When a PbTiO3 (100) [P4mm]/Cu2O (110) [Pn-3m] stack is calculated with r2SCAN+rVV10, the shortest distance across is 1.87 Å. When a Pt (111)/MgO (001) stack is calculated with r2SCAN+rVV10, the spacing is 2.54 Å. We ran r2SCAN on Sc3MgIn4 in I4/mmm and found that its calculated band gap is 0.00 eV. We ran r2SCAN+rVV10 on BL V2Te2O7F2 and found that its work of separation is 0.789 J/m², its shear stiffness is 78.8 GPa/nm and its gap between the layers' outermost nuclei is 0.312 Å. We ran r2SCAN+rVV10 with HSE06 band edges on P63/mmc Hf(0001) on C2/c SrGa4O7(100) (remark: this method failed a lab check: a barrier's change between two metals on one substrate) and found that its electron barrier is 0.506 eV and its hole barrier is 3.87 eV. When a Ti2InN (0001) [P63/mmc]/Ge (111) [Fd-3m] Schottky contact is calculated with r2SCAN+rVV10 with HSE06 band edges (remark: this method failed a lab check: a barrier's change between two metals on one substrate), the electron barrier is 0.713 eV and the hole barrier is -0.0416 eV. We ran HSE06 with spin–orbit coupling on the interface of Cd0.8125Zn0.1875Se with Mg0.5Cd0.5Se grown on Zn0.125Cd0.875Se(001) and found that its electron barrier from the first layer into the second is 0.509 eV, its hole barrier from the first layer into the second is 0.349 eV, its calculated first layer's gap is 1.48 eV and its calculated second layer's gap is 2.34 eV. When Na2Sr6Ni in Fm-3m is calculated with r2SCAN (remark: the crystal is unstable), the energy given off on taking up solid Mg is 0.90 eV per Mg atom. When a Ni2In3 (10-10) [P-3m1]/TiCoSb (110) [F-43m] stack is calculated with r2SCAN+rVV10 (remark: this method failed a lab check: work of separation), the work of separation is 2.27 J/m². We ran HSE06 with spin–orbit coupling on the interface of Hg0.3125Zn0.4375Cd0.25S with GaAs grown on GaAs(110) (remark: this method failed a lab check: barrier for electrons) and found that its electron barrier from the first layer into the second is 0.638 eV. When CaSc2O4 in Pnma is calculated with DD-RSH-CAM, the calculated band gap is 6.65 eV. We ran r2SCAN on rooseveltite (bismuth orthoarsenate) and found that its shear modulus is 42 GPa and its Young's modulus is 108 GPa.